Calculated properties

Q: What does r2SCAN+rVV10 give for AgTeSe (space group P1)?
A: The calculated minimum direct band gap is 0.45 eV and the calculated band-gap energy (incl. SOC) is 0.34 eV.

Task: estimate the DFT (r2SCAN) result for the barium gadolinium oxide Ba$_{2}$GdO$_{4}$ (space group I4/mmm).
Answer: V$_{zz}$ at the Ba nucleus -8.90 ×10²¹ V/m², electric field gradient asymmetry η at the barium nucleus 0.00, abs(C$_{Q}$) for Ba 50.8 MHz, highest Ba NQR frequency 25.4 MHz, V$_{zz}$ at the Gd nucleus 7.28 ×10²¹ V/m² and electric field gradient asymmetry η at the gadolinium nucleus 0.00

Q: What does r2SCAN+U+rVV10 give for CrXeF$_{6}$ (space group P2$_{1}$/c)?
A: The magnetization M is 0.00 μ_B/atom.

Task: estimate the DFT (r2SCAN) result for the strontium iron iridium arsenide SrFeIrAs$_{2}$ (space group I$\bar{4}$m2).
Answer: electronic density of states N(E$_{F}$) with SO coupling 0.62 per eV per atom